FeSbTe (P2_1/c); r2SCAN; average QTAIM charge of Fe 0.19 e; average QTAIM charge of Sb 0.11 e; average QTAIM charge of Te -0.30 e
PuAg3Br7 (Cm); r²SCAN+U; average QTAIM charge of Ag 0.53 e; average QTAIM charge of Pu 2.06 e; average QTAIM charge of Br -0.52 e
In6Ni3La (Pmmn); r2SCAN; average QTAIM charge of La 1.39 e; average QTAIM charge of Ni -0.52 e; average QTAIM charge of In 0.03 e
TaNiTe5 (Cmcm); r²SCAN+rVV10; average QTAIM charge of Ni 0.04 e; average QTAIM charge of Ta 1.38 e; average QTAIM charge of Te -0.28 e
PbCs2TeSe (P2_1/m); r²SCAN+rVV10; average QTAIM charge of Cs 0.77 e; average QTAIM charge of Pb 0.58 e; average QTAIM charge of Te -0.99 e; average QTAIM charge of Se -1.12 e
AuYSi (Immm); r2SCAN; average QTAIM charge of Y 1.81 e; average QTAIM charge of Au -1.48 e; average QTAIM charge of Si -0.32 e
GaPtHf (P-62m); r2SCAN; average QTAIM charge of Hf 1.83 e; average QTAIM charge of Pt -1.98 e; average QTAIM charge of Ga 0.15 e
C10H4N2S4 (P2_1/c); r²SCAN+rVV10; average QTAIM charge of C 0.02 e; average QTAIM charge of H 0.12 e; average QTAIM charge of N -1.25 e; average QTAIM charge of S 0.44 e
Co12HoB6 (R-3m); r2SCAN; average QTAIM charge of Ho 1.78 e; average QTAIM charge of Co 0.04 e; average QTAIM charge of B -0.37 e
Ni3Rh2Se8 (C2/m); r2SCAN; average QTAIM charge of Ni 0.53 e; average QTAIM charge of Rh 0.30 e; average QTAIM charge of Se -0.27 e
YZrNi10 (Pmmm); r2SCAN; average QTAIM charge of Y 1.73 e; average QTAIM charge of Zr 1.77 e; average QTAIM charge of Ni -0.35 e
miassite (Rh17S15); r2SCAN; average QTAIM charge of Rh 0.36 e; average QTAIM charge of S -0.40 e
La2GeSi3 (Fmmm); r2SCAN; average QTAIM charge of La 1.44 e; average QTAIM charge of Ge -0.87 e; average QTAIM charge of Si -0.67 e
AlTcTh (Pnma); r2SCAN; average QTAIM charge of Th 1.21 e; average QTAIM charge of Tc -2.19 e; average QTAIM charge of Al 0.98 e
Ga4Pd6Ca (P-6m2); r2SCAN; average QTAIM charge of Ca 1.45 e; average QTAIM charge of Pd -0.52 e; average QTAIM charge of Ga 0.42 e
CuLiRb2H4 (Fddd); r2SCAN; average QTAIM charge of Rb 0.79 e; average QTAIM charge of Li 0.85 e; average QTAIM charge of Cu 0.07 e; average QTAIM charge of H -0.62 e
AlZnAu3 (Cmcm); r2SCAN; average QTAIM charge of Au -0.86 e; average QTAIM charge of Zn 0.65 e; average QTAIM charge of Al 1.93 e
C16H16S2 (P21/c); r²SCAN+rVV10; average QTAIM charge of C -0.06 e; average QTAIM charge of H 0.06 e; average QTAIM charge of S 0.05 e
C4H2N5O6Rb (Pc); r²SCAN+rVV10; average QTAIM charge of Rb 0.91 e; average QTAIM charge of C 1.30 e; average QTAIM charge of O -0.77 e; average QTAIM charge of N -0.46 e; average QTAIM charge of H 0.42 e
BeMgSi2P4 (I-4); r2SCAN; average QTAIM charge of Mg 1.61 e; average QTAIM charge of Be 1.61 e; average QTAIM charge of Si 2.10 e; average QTAIM charge of P -1.85 e
NbAg2RbCl8 (P-1); r²SCAN+rVV10; average QTAIM charge of Rb 0.89 e; average QTAIM charge of Ag 0.62 e; average QTAIM charge of Nb 2.42 e; average QTAIM charge of Cl -0.57 e
Al2Co15La2 (R-3m); r2SCAN; average QTAIM charge of La 1.38 e; average QTAIM charge of Co -0.39 e; average QTAIM charge of Al 1.54 e
Cu3Ba4O6Se (Im-3m); r2SCAN; average QTAIM charge of Ba 1.49 e; average QTAIM charge of Cu 0.96 e; average QTAIM charge of O -1.24 e; average QTAIM charge of Se -1.39 e
Cs2SiTe4 (C2/m); r²SCAN+rVV10; average QTAIM charge of Cs 0.79 e; average QTAIM charge of Si 1.01 e; average QTAIM charge of Te -0.65 e